Computed values

Within r2SCAN+D3(BJ)-ATM+SOC, TaSbRh6 (P4/mmm) (-2.4% uniaxial strain along [110]) is found to have a calculated E_gap of 0.00 eV. Within DFT-HSE06, BaSr2Mg3O6 (C2) is found to have a formation energy from the elements of -2.65 eV atom⁻¹.